Within HSE06, antimony substituting for tellurium (Sb_{Te}) in CsRbTeSe (space group P3m1) (1/9 substitution) is found to have a net spin magnetisation per cell of 1 μ_B and a maximum local spin moment of 0.447 μ_B.
Chlorine substituting for oxygen (Cl_{O}) (site 3 of 4) in Na2Ca2C3O9 (space group Amm2) (11.1% Cl substitution) was studied in PBEsol, where its net spin magnetisation per cell equals 1 μ_B and its maximum local spin moment equals 0.207 μ_B.
Iridium substituting for copper (Ir_{Cu}) in delafossite CuAlO2 (space group R-3m) (1/16 substitution) was studied in r2SCAN, where its net spin magnetisation per cell equals 2 μ_B.
Within AM05, Ni substituting for Mg in MgCN2 (space group R-3m) (1 in 16) is found to have a net spin magnetisation per cell of 1.998 μ_B and a maximum local spin moment of 1.406 μ_B.
Carbon substituting for nitrogen (C_{N}) (site 2 of 2) in Hf4CrN3 (space group P63/mmc) (16.7% C substitution) was studied in HSE06 (remark: doubtful), where its net spin magnetisation per cell equals 5.362 μ_B.
Within HSE06, C substituting for N (next to 6 Sc) in Sc3InN4 (space group Pm-3m) (6.25% C) (remark: doubtful) is found to have a net spin magnetisation per cell of 0.253 μ_B and a maximum local spin moment of 0.020 μ_B.
Cadmium substituting for silicon (Cd_{Si}) (site 3 of 4) in 8H-SiC (space group P63mc) (3.12% Cd substitution) was studied in LDA (remark: doubtful: the moment doesn't fit the electron count, so bands are partly filled on this k-mesh), where its net spin magnetisation per cell equals 0.625 μ_B and its maximum local spin moment equals 0.081 μ_B.
Silver substituting for molybdenum (Ag_{Mo}) in wolframite-type MgMoO4 (12.5% Ag substitution) was studied in r2SCAN, where its net spin magnetisation per cell equals 1 μ_B and its maximum local spin moment equals 0.417 μ_B.
Within r2SCAN, zinc substituting for indium (Zn_{In}) in Rb2NaInI4 (space group P2/m) (1/4 substitution) is found to have a net spin magnetisation per cell of 1 μ_B and a maximum local spin moment of 0.547 μ_B.
Within LDA, W substituting for Sb in Li3SbS4 (space group I-42m) (1 in 8) (remark: doubtful: the moment doesn't fit the electron count, so bands are partly filled on this k-mesh) is found to have a net spin magnetisation per cell of 0.769 μ_B and a maximum local spin moment of 0.445 μ_B.
Within r2SCAN+rVV10, magnesium substituting for sodium (Mg_{Na}) (site 1 of 2) in Na2InRhO4 (space group P2/m) (1/8 substitution) is found to have a net spin magnetisation per cell of 1 μ_B and a maximum local spin moment of 0.718 μ_B.
Bismuth substituting for lead (Bi_{Pb}) (site 1 of 2) in KTlPb2Br6 (space group R3) (1/6 substitution) was studied in TASK, where its net spin magnetisation per cell equals 1 μ_B and its maximum local spin moment equals 0.459 μ_B.
Within PBEsol, thallium substituting for tin (Tl_{Sn}) in a sheet of SnPS3 (25% Tl substitution) is found to have a net spin magnetisation per cell of 1 μ_B and a maximum local spin moment of 0.189 μ_B.
Neutral cadmium on the chromium site (Cd_{Cr}) in CdCrF6 (space group R-3) (cell size N_atoms = 32) was studied in r2SCAN+rVV10, where its net spin magnetisation per cell equals 4 μ_B and its maximum local spin moment equals 1.394 μ_B.
Within PBEsol, Au substituting for V in MgVO3 (space group Cmcm) (16.7% Au) is found to have a net spin magnetisation per cell of 2 μ_B and a maximum local spin moment of 0.567 μ_B.
A neutral Cs vacancy (next to 6 H) in Cs3H2F (space group P-3m1) (24-atom cell) was studied in r2SCAN, where its net spin magnetisation per cell equals 1 μ_B and its maximum local spin moment equals 0.153 μ_B.
Within BLYP, tungsten substituting for germanium (W_{Ge}) in wurtzite-stannite Cu2ZnGeS4 (1/4 substitution) is found to have a net spin magnetisation per cell of 2 μ_B and a maximum local spin moment of 1.242 μ_B.
Within PBEsol, Cl substituting for Se (site 2 of 2) in NaCrSe2 (space group R3m) (1 in 14) is found to have a net spin magnetisation per cell of 22 μ_B and a maximum local spin moment of 3.099 μ_B.
Bismuth substituting for manganese (Bi_{Mn}) in MnCr2SnO6 (space group R3) (1/4 substitution) was studied in r2SCAN+rVV10, where its net spin magnetisation per cell equals 9.939 μ_B and its maximum local spin moment equals 4.272 μ_B.
Tin substituting for antimony (Sn_{Sb}) in Gd3Cu3Sb4 (space group I-43d) (1/16 substitution) was studied in r2SCAN (remark: doubtful), where its net spin magnetisation per cell equals 84.75 μ_B and its maximum local spin moment equals 7.077 μ_B.
A neutral missing lead atom (v_{Pb}) (next to 6 Te) in Pb4CdSTe4 (space group C2/m) (cell size N_atoms = 30) was studied in r2SCAN (remark: doubtful: the moment doesn't fit the electron count, so bands are partly filled on this k-mesh), where its net spin magnetisation per cell equals 1.371 μ_B and its maximum local spin moment equals 0.107 μ_B.
Within PBEsol, aluminum substituting for tin (Al_{Sn}) in Hf2SnS3Se3 (space group P3m1) (1/4 substitution) (remark: doubtful) is found to have a net spin magnetisation per cell of 0.000 μ_B and a maximum local spin moment of 0.000 μ_B.
Within vdW-DF-cx, Sr4Zn3SF13 (space group P-62m) (middle pair) is found to have a net spin magnetisation per cell of 2 μ_B and a maximum local spin moment of 0.754 μ_B.
Within PBEsol+SOC, nitrogen substituting for oxygen (N_{O}) (next to 2 Ge) in YAlGeO5 (space group Pbam) (1/20 substitution) is found to have a net spin magnetisation per cell of 1 μ_B, a maximum local spin moment of 0.440 μ_B and a magnitude of the largest atomic orbital magnetic moment of 0.001 μ_B.
Phosphorus substituting for oxygen (P_{O}) in MoO2 (space group Fm-3m) (1/32 substitution) was studied in vdW-DF2, where its net spin magnetisation per cell equals 31 μ_B and its maximum local spin moment equals 1.652 μ_B.
Nitrogen substituting for oxygen (N_{O}) (3-fold site) in CaH2PbO2Br2 (space group Cm) (1/8 substitution) was studied in PBEsol, where its net spin magnetisation per cell equals 1 μ_B.
Within r2SCAN, a neutral Sc interstitial in Sc7NiCl12 (space group R-3) (40-atom cell) (remark: doubtful) is found to have a net spin magnetisation per cell of 3 μ_B.
Sn substituting for Sb in Al2PSb (space group I-42d) (1 in 16) was studied in HLE17, where its net spin magnetisation per cell equals 0.985 μ_B and its maximum local spin moment equals 0.220 μ_B.
Zirconium substituting for bismuth (Zr_{Bi}) in pyroxene-type BiGaO3 (1/8 substitution) was studied in LDA (remark: doubtful), where its net spin magnetisation per cell equals 0.000 μ_B and its maximum local spin moment equals 0.000 μ_B.
Within r2SCAN+rVV10, vanadium substituting for molybdenum (next to 4 S and 2 Te) in a sheet of ordered MoS1.5Te0.5 (1/12 substitution) is found to have a net spin magnetisation per cell of 1 μ_B and a maximum local spin moment of 0.355 μ_B.
A neutral missing silver atom (v_{Ag}) in LiSr2AgO4 (space group P4/mmm) (cell size N_atoms = 32) was studied in PBEsol+SOC, where its net spin magnetisation per cell equals 2.998 μ_B, its maximum local spin moment equals 0.498 μ_B and its magnitude of the largest atomic orbital magnetic moment equals 0.011 μ_B.
Within r2SCAN+rVV10, zinc substituting for aluminum (Zn_{Al}) (site 1 of 2) in ordered In0.4Al0.6N (space group C2) (1/9 substitution) is found to have a net spin magnetisation per cell of 1 μ_B and a maximum local spin moment of 0.194 μ_B.